Simulation summary

[GGA-PBE] Al4PAs3 (Pmm2): calculated band-gap energy = 1.35 eV
[PBE+D3(BJ)] S4TaW (P-3m1, #164), neutral vacant tungsten site, calculated in a cell of 36 atoms: N(E) within ~0.4 eV of EF = 0.372 states/eV per atom
[GGA-PBEsol] tetrataenite (FeNi), (110) surface plane, 7.0 Å slab: N(E) within ~0.2 eV of EF = 1.063 states/eV per atom, maximum local spin moment = 2.877 μB
[optB88-vdW] C2SiTa (R3m, #160), neutral vacant silicon site, relative to the pure elements, supercell of 28 atoms (remark: doubtful: it includes the strain energy of another functional's geometry): defect formation energy = 3.33 eV
[GGA-PBE] FePt2Hg (P4/mmm), (110) surface, 8.1 Å film (remark: doubtful: differences from other cells or methods may come from unequal k-meshes, smearings or other settings): maximum local spin moment = 3.173 μB
[GGA-PBEsol] HfO4V(100) (P21, #4), 14.4 Å slab: work function Φ = 5.13 eV
[optB88-vdW] HfSeTe3Zr (P3m1, #156): N(E) within ~0.4 eV of EF = 0.267 states/eV per atom
[GGA-PBEsol] molybdenum diselenide, iron on the molybdenum site in a sheet, doped with 25% iron: total magnetization of the cell = 2 μB, maximum local spin moment = 1.869 μB
[RPBE] HfO6Pb2Zr (P4mm, #99): hole effective mass (harmonic mean over directions) = 0.653 m_e
[GGA-PBE] MgSSeZn(11-20) (P3m1, #156), 8.1 Å slab: E_surf = 0.30 J/m^2
[r²SCAN] CuPSr (P63/mmc, #194), neutral vacant copper site, calculated in a cell of 24 atoms (remark: doubtful): N(E) within ~0.4 eV of EF = 0.153 states/eV per atom
[HSE] Se8Sn3Zr (P-3m1, #164), two-dimensional structure, 1-layer: ionization potential (IP) = 6.62 eV